{"formula": "zinc-blende gallium monoarsenide", "sg": "F-43m, no. 216", "case": "antisite gallium on the arsenic sublattice adjacent to antisite arsenic on the gallium sublattice, charge -1, spin 1/2, about C3v symmetry, nucleus: As with 4 Ga at 2.45 to 2.46 Å, 3.93 Å from the atom with the most spin, mean of 6 alike", "xc": "r2SCAN on HSE06 geometries", "remark": "this charge is never the stable one; rough, as it's sensitive to the k-mesh", "quadrupole coupling eQVzz/h of ⁷⁵As [MHz]": 5.92}